{"formula": "Ni2Al3 intermetallic", "sg": "P-3m1, no. 164", "case": "magnesium diffusion via vacancies, replacing aluminum, with an aluminum-site vacancy as its partner", "xc": "optB86b-vdW on r2SCAN geometries", "remark": "not checked against measurements; the host rearranges differently round the pair and the lone vacancy; in the lowest pair an atom of Ni has filled the Al vacancy and left its own site empty", "vacancy–solute binding energy, positive for attraction [eV]": 0.31}
{"formula": "NiSi2", "sg": "Fm-3m", "case": "Os migration by the vacancy mechanism, on Ni's site, paired with a vacancy of Ni", "xc": "PBEsol on r2SCAN geometries", "remark": "not checked against measurements", "vacancy–solute binding energy, positive for attraction [eV]": 0.02}